Calculated properties

Task: estimate the PBEsol+DMFT result for Co_Ni in Ni2IrSb6 in P-31m, no. 162 (1/6 substitution).
Answer: long-time d-shell moment in the paramagnet (maximum over sites) 0.110 Bohr magnetons and max. instantaneous d moment 1.317 Bohr magnetons

Task: estimate the r2SCAN result for a film with its surfaces parallel to the (100) planes of copper niobate (with a thickness of about 11 Å, orientation given in the ordered crystal's own axes) (remark: not the ground state).
Answer: net magnetic moment μ 0.11 μB/atom

Task: estimate the MS-B86bl result for Al3AgMn2 in P4/mmm, no. 123.
Answer: density of states within about 0.2 eV of the Fermi energy 0.355 states/eV per atom, spin polarisation near the Fermi level -26.96 % and largest single-site spin moment (m_max) 2.579 Bohr magnetons

Q: What does r2SCAN give for the (001) face of Co2Sc5 in C2/c, no. 15 (slab thickness = 12.6 Å)?
A: The average distance from each atom to its closest neighbor is 2.445 Å, the film thickness measured between the outermost atomic centers is 11.39 Å and the shortest interatomic contact is 2.290 Å.